First-principles data

r2SCAN run on Li2AgC2O6 (#2) finished: Li-site Vzz = 0.074 ×10²¹ V/m², EFG asymmetry parameter η at the Li site = 0.98, magnitude of e²qQ/h at the Li site = 0.072 MHz, position of the highest-frequency peak in the lithium NQR spectrum = 0.041 MHz, Ag-site Vzz = -5.62 ×10²¹ V/m², EFG asymmetry parameter η at the Ag site = 0.23
r2SCAN run on ilmenite SnMgO3 finished: O-site Vzz = -6.20 ×10²¹ V/m², EFG asymmetry parameter η at the O site = 0.64, magnitude of e²qQ/h at the O site = 3.84 MHz, position of the highest-frequency peak in the oxygen NQR spectrum = 1.08 MHz
r2SCAN run on Co2LaGe2 (#129) finished: La-site Vzz = 3.65 ×10²¹ V/m², EFG asymmetry parameter η at the La site = 0.04, magnitude of e²qQ/h at the La site = 18.2 MHz, position of the highest-frequency peak in the lanthanum NQR spectrum = 3.89 MHz
r2SCAN+rVV10 run on PtMgF6 (#12) finished: Mg-site Vzz = 1.01 ×10²¹ V/m², EFG asymmetry parameter η at the Mg site = 0.89, magnitude of e²qQ/h at the Mg site = 4.88 MHz, position of the highest-frequency peak in the magnesium NQR spectrum = 1.31 MHz
r2SCAN run on Ag4YSi2 (#65) finished: Y-site Vzz = 1.85 ×10²¹ V/m², EFG asymmetry parameter η at the Y site = 0.03, Si-site Vzz = 0.73 ×10²¹ V/m², EFG asymmetry parameter η at the Si site = 0.21
r2SCAN+U run on CoSn(PO4)2 (P21/m) finished: Co-site Vzz = 10.3 ×10²¹ V/m², EFG asymmetry parameter η at the Co site = 0.41, magnitude of e²qQ/h at the Co site = 105 MHz, position of the highest-frequency peak in the cobalt NQR spectrum = 22.1 MHz, Sn-site Vzz = 8.24 ×10²¹ V/m², EFG asymmetry parameter η at the Sn site = 0.79
r2SCAN+rVV10 run on AlAuLa2Se5 (#36) finished: Al-site Vzz = -0.74 ×10²¹ V/m², EFG asymmetry parameter η at the Al site = 0.24, magnitude of e²qQ/h at the Al site = 2.64 MHz, position of the highest-frequency peak in the aluminum NQR spectrum = 0.783 MHz
r2SCAN run on FeSrOSe (#36) finished: Sr-site Vzz = -5.49 ×10²¹ V/m², EFG asymmetry parameter η at the Sr site = 1, magnitude of e²qQ/h at the Sr site = 40.5 MHz, position of the highest-frequency peak in the strontium NQR spectrum = 6.17 MHz, Fe-site Vzz = 5.39 ×10²¹ V/m², EFG asymmetry parameter η at the Fe site = 0.61
r2SCAN run on Mo5W4Nb (#123) finished: Nb-site Vzz = 1.38 ×10²¹ V/m², EFG asymmetry parameter η at the Nb site = 0.00, magnitude of e²qQ/h at the Nb site = 10.7 MHz, position of the highest-frequency peak in the niobium NQR spectrum = 1.78 MHz
r2SCAN+rVV10 run on NiY6Te2 (#189) finished: Ni-site Vzz = 8.25 ×10²¹ V/m², EFG asymmetry parameter η at the Ni site = 0.08, magnitude of e²qQ/h at the Ni site = 32.3 MHz, position of the highest-frequency peak in the nickel NQR spectrum = 16.2 MHz, Te-site Vzz = -11.0 ×10²¹ V/m², EFG asymmetry parameter η at the Te site = 0.08
r2SCAN+rVV10 run on GaSiSe (R-3m) finished: Ga-site Vzz = -8.75 ×10²¹ V/m², EFG asymmetry parameter η at the Ga site = 0.00, magnitude of e²qQ/h at the Ga site = 36.2 MHz, position of the highest-frequency peak in the gallium NQR spectrum = 18.1 MHz, Si-site Vzz = 0.31 ×10²¹ V/m², EFG asymmetry parameter η at the Si site = 0.00
r2SCAN+rVV10 run on Pt2Y6Te3Se (#12) finished: Se-site Vzz = 2.22 ×10²¹ V/m², EFG asymmetry parameter η at the Se site = 0.15